Co_5 on TiN(111) whose next N layer is fully replaced by NH, lowest-energy 3D or upright configuration by r2SCAN+rVV10 (remark: an idealized termination) -> minimum intra-cluster Co-Co bond length 2.44 Å, minimum distance to surface N atoms 1.88 Å, Bader net charge on the supported cluster (positive = electron-deficient) 1.70 e, Hirshfeld net spin population N↑ − N↓ of the cluster 1.1 μ_B, binding energy of the cluster to the surface, relative to the free cluster in the same frozen geometry (positive if bound) 7.41 eV